PET-OMAD-S (machine-learned potential) run on GeMgTe2 [#123] finished: ΔH_f = -0.47 eV atom⁻¹
rMS-RPBEl run on intermetallic PtPd2Tl [#123] finished: ΔH_f = -0.12 eV atom⁻¹
PET-OMat-S (machine-learned potential) run on Al4As3Ga2Sb3 [#156] finished: ΔH_f = -0.26 eV atom⁻¹
DFT-r2SCAN run on ordered Ba0.75Ca0.25S [#123] finished: ΔH_f = -2.37 eV atom⁻¹
PET-OMat-S (machine-learned potential) run on intermetallic MoPt3 [#194] finished: ΔH_f = -0.24 eV atom⁻¹
PET-OMat-S (machine-learned potential) run on Sc4AsTe4 [I4/m] finished: ΔH_f = -1.19 eV atom⁻¹
DFT-HSE06 run on NaHSe [P21/m] finished: ΔH_f = -0.66 eV atom⁻¹; vs measured: NaHSe (phase not stated): formation enthalpy -0.402 eV/atom (298 K)
DFT-r2SCAN run on Mn2CoPt2Pd3 [Amm2] finished: ΔH_f = -0.39 eV atom⁻¹
SG4 run on cesium cerium iodide Cs2CeI6 [#164] finished: ΔH_f = -1.46 eV atom⁻¹
AM05 run on AsCaGa2O7P [#146] (remark: doubtful: it includes the strain energy of another functional's geometry) finished: ΔH_f = -1.82 eV atom⁻¹
DFT-r2SCAN run on intermetallic MoCo4Cu [#97] finished: ΔH_f = 0.62 eV atom⁻¹
OFR2 run on ordered MoAs0.5P0.5 [#25] finished: ΔH_f = -0.46 eV atom⁻¹
DFT-HSE06 run on LuNO2Si [#74] finished: ΔH_f = -2.40 eV atom⁻¹
DFT-r2SCAN run on intermetallic Ta4VCr5 [#123] finished: ΔH_f = 0.11 eV atom⁻¹
SevenNet-l3i5 (machine-learned potential) run on Cr3Nb7 [C2/m] (remark: doubtful: it relaxed to a cell whose proportions differ from the given one's by over 8%) finished: ΔH_f = 0.21 eV atom⁻¹
DFT-r2SCAN run on C2Cl4N3Bi [Cmcm] (remark: doubtful: it includes the strain energy of another functional's geometry) finished: ΔH_f = 0.06 eV atom⁻¹